First-principles data

1. InGaO3 (R-3), (0001) surface, 4.7 Å film: DFT-LDA electron affinity χ 4.45 eV
2. Cu2ZnSnSe2S2 (P1, No. 1): MS2 (remark: doubtful: it includes the strain energy of another functional's geometry) E_mix (ref. Cu2ZnSnS4 and Cu2ZnSnSe4, both I-4) 3.448 meV per atom
3. Ge2SiC(11-20) surface (P3m1, No. 156), 5.2 Å slab: DFT (PBE) (remark: doubtful: it includes the strain energy of another functional's geometry) γ_surf 0.54 J m-2
4. ordered Mg0.75Zn0.25O(11-20) surface (R-3m, No. 166), 4.5 Å slab: PBE+D3(BJ) electron affinity χ 3.36 eV